hybrid DFT (HSE06) gives InAsSe3 (space group Cmc21) a computed energy band gap of 1.2 eV. hybrid DFT (HSE06) gives Mg3GeTa6O20 (space group Cmm2) an E_form of -2.8 eV/atom.